DFT results

Task: estimate the r2SCAN+rVV10 shifted to the HSE06 gap result for C18H28CoN6O12 (space group P-1).
Answer: long-wavelength index of refraction 1.63, clamped-ion dielectric permittivity ε(∞) 2.67, refractive index n (λ = 589 nm) 1.66, long-wavelength Δn 0.277, birefringence value (Δn) at λ = 589 nm 0.302 and Abbe's number 38

Task: estimate the r2SCAN shifted to the HSE06 gap result for PbCu2(SeO3)2Br2 (space group Cmcm).
Answer: long-wavelength index of refraction 2.07, clamped-ion dielectric permittivity ε(∞) 4.26, refractive index n (λ = 589 nm) 2.15, long-wavelength Δn 0.273, birefringence value (Δn) at λ = 589 nm 0.338 and Abbe's number 15

Task: estimate the r2SCAN+U+rVV10 shifted to the HSE06 gap result for potassium mercury manganese chloride (KHg2MnCl8) (space group P-1).
Answer: long-wavelength index of refraction 1.98, clamped-ion dielectric permittivity ε(∞) 3.90, refractive index n (λ = 589 nm) 2.11, long-wavelength Δn 0.186, birefringence value (Δn) at λ = 589 nm 0.276 and threshold energy for direct absorption of 1 per micrometer 2.34 eV

Task: estimate the r2SCAN shifted to the HSE06 gap with spin–orbit coupling result for Rb3TaPo2S2 (space group Fmm2).
Answer: long-wavelength index of refraction 2.21, clamped-ion dielectric permittivity ε(∞) 4.88, refractive index n (λ = 589 nm) 2.59, long-wavelength Δn 0.222, birefringence value (Δn) at λ = 589 nm 0.651 and threshold energy for direct absorption of 1 per micrometer 1.91 eV